DFT results

an extra Zr atom in amorphous Ta75Si25, relaxed from the largest voids, mean over sites by RPBE on r2SCAN geometries (remark: the same calculation in r2SCAN missed its lab check; a learned potential made the glass; other atoms move most in some hops; single hops understate the barrier to diffusion) => min E<sub>m</sub> (single hop) 2.37 eV, solution energy at the easiest hop's saddle against bulk Zr 3.86 eV
Ni<sub>2</sub>Al<sub>3</sub> (space group P-3m1), random distribution of Cl on the Ni sublattice, concentration 15% on the nickel sublattice, 6.0 per 100 sites overall by PBEsol (remark: the lattice partly rebuilt itself on relaxing) => ρ<sub>calc</sub> 4.43 g/cc, (V − V<sub>perfect</sub>)/V<sub>perfect</sub> at equal number of lattice sites (uncertainty ≥ 0.5 pp) 6.5 %
the gas-phase protolysis Pt(MeCp)(CH3)Cl2 + HCl → Pt(MeCp)Cl3 + CH4 by PBE0-D3(BJ)//ωB97X-D3(BJ) (remark: the same calculation in ωB97M-V missed its lab check on activation energies) => enthalpy of the singlet transition state for step 1 of 2 relative to the separated reactants at 298 K 149.2 kJ mol⁻¹
amorphous Ga-Zn oxide (Ga:Zn = 2:1), O atom (bonded to 3 Ga; 3.36 Å from the defect) at interstitial H (charge -1; as H on metal; nearest metals Ga at 1.6 Å, Ga at 2.5 Å, Ga at 2.9 Å, Ga at 3.0 Å and Ga at 3.2 Å) by LAK on r2SCAN geometries (remark: such values missed their lab check; a learned potential made the glass; usually not the lowest form at this charge) => nuclear quadrupole coupling constant C_Q of ¹⁷O 5.73 MHz
hydroxylated monoclinic ZrO2(001), with 7.5 bridging OH per nm², reaction O-Zr(NMe2)3* + H2O → O-Zr(NMe2)2(OH)* + HNMe2 (co-reactant's ligand exchange; following O-H* + Zr(NMe2)4 → O-Zr(NMe2)3* + HNMe2; the grafted Zr is bonded to two O and one OH of the surface), 1.07 nm² cell by RPBE//r2SCAN+rVV10 (remark: r2SCAN+rVV10 missed its lab check on barriers; a higher saddle may lie on the way; a lower path may exist; the barrier may be largely the molecule's release from another site; the path ends above the lowest product, and the step's own rise may be far lower) => overall barrier for reaction and desorption, taken as the largest uphill energy difference from any earlier to any later state 0.97 eV
rutile TiO<sub>2</sub> supercell (8 formula units) containing 1 oxygen vacancy and 1 Mg substituting for Ti, lowest-energy config. found, (110) film strained to match SnO<sub>2</sub>, s.g. P1, ideal rutile axes a ≤ b by LDA (remark: not checked against measurements; for one orientation of the dopants; the film keeps a shear from its dopants' order) => unit-cell edge length a 4.543 Å, b lattice parameter 4.565 Å, cell parameter along the c axis 3.192 Å
the gas-phase silylation Mo(CH2CHCH2)Cp(CO)2 + SiHCl3 → Mo(SiCl3)Cp(CO)2 + CH3CHCH2 by PW6B95-D3(BJ)//ωB97X-D3(BJ) (remark: not checked against measurements; an atom bridges the metal and another atom in the product) => enthalpy of reaction at 298 K 21.9 kJ mol⁻¹
Re_5 cluster on bare TaN(100) with a distorted cubic structure of the substrate, most stable horizontal arrangement by PBEsol (remark: a soft, vacancy-free slab, unlike the real crystal; the flat form isn't level) => minimum Re–Re distance within the cluster 2.42 Å, min. distance to a surface nitrogen atom 1.99 Å, cluster net charge from Bader analysis -0.47 e, m<sub>s</sub> of the cluster (Hirshfeld, net) 0.0 Bohr magnetons, energy to detach the cluster from the support with its shape held frozen (positive if bound) 15.11 eV